formula, symmetry, system, method, remark, result
Rh2Ru7, "P-31m, No. 162", -, DFT-HSE06, -, electronic density of states near the Fermi level (within about 0.2 eV) 0.769 states/eV per atom; VRH shear modulus G 230.6 GPa; polycrystalline Young's modulus (Hill) 564.5 GPa; C11 696.4 GPa; C12 187.8 GPa; C13 146.7 GPa
SnYLaSe, "R3m, No. 160", -, DFT (LDA), -, electronic density of states near the Fermi level (within about 0.2 eV) 0.392 states/eV per atom; mean magnitude of the group velocity on the Fermi surface 3.977 10⁵ m/s
ordered VS1.5Se0.5, "Pm, No. 6", -, OFR2, -, electronic density of states near the Fermi level (within about 0.2 eV) 0.399 states/eV per atom; DOS spin polarization near EF 61.82 %; maximum spin magnetic moment on a single atom 1.097 μB
Co4Al3Ge, P4/mmm, -, HISS, "doubtful: the cells may be in different spin or electronic states, so their differences needn't come from the stated change", electronic density of states near the Fermi level (within about 0.2 eV) 0.289 states/eV per atom; DOS spin polarization near EF -18.28 %; maximum spin magnetic moment on a single atom 1.041 μB
SnAuLa, "P6_3mc, No. 186", "biaxial ε∥ = +2%, (0001) plane", vdW-DF, "doubtful: the average over energy may be far from the value at the Fermi level itself, and can even change the other way", electronic density of states near the Fermi level (within about 0.2 eV) 0.246 states/eV per atom
ZnNi2Au, "I-4m2, No. 119", cell parameters taken from AuCu2Zn, DFT-r2SCAN, -, electronic density of states near the Fermi level (within about 0.2 eV) 1.141 states/eV per atom; mean magnitude of the group velocity on the Fermi surface 2.326 10⁵ m/s; DOS spin polarization near EF -69.70 %; maximum spin magnetic moment on a single atom 0.510 μB
ZnPt2LaSi2, "P-3m1, No. 164", -, DFT-PBEsol, -, "electronic density of states near the Fermi level (within about 0.2 eV) 0.450 states/eV per atom; intraband plasma frequency ωp (isotropic average) 5.069 eV; in-plane Drude plasma frequency 5.465 eV; bare c-axis plasma frequency ωp,c 4.164 eV; mean ρ0 × λ over crystal directions 12.23 10⁻¹⁶ Ω m²; ρλ figure of merit for basal-plane transport 11.13 10⁻¹⁶ Ω m²"
Rh2Zn, "Fd-3m, No. 227", cell parameters taken from MgRh2, DFT-PBEsol, doubtful, electronic density of states near the Fermi level (within about 0.2 eV) 1.207 states/eV per atom
InTaS2, "P-6m2, No. 187", -, TPSS, -, electronic density of states near the Fermi level (within about 0.2 eV) 0.347 states/eV per atom; mean magnitude of the group velocity on the Fermi surface 5.166 10⁵ m/s
InScMgCa, "F-43m, No. 216", -, MS2, -, electronic density of states near the Fermi level (within about 0.2 eV) 0.609 states/eV per atom; mean magnitude of the group velocity on the Fermi surface 3.259 10⁵ m/s
CrTaC, "P3m1, No. 156", -, r²SCAN+SOC, -, electronic density of states near the Fermi level (within about 0.2 eV) 0.428 states/eV per atom; mean magnitude of the group velocity on the Fermi surface 3.999 10⁵ m/s
Os3Al, Fm-3m, -, PBEsol+SOC, -, electronic density of states near the Fermi level (within about 0.2 eV) 0.993 states/eV per atom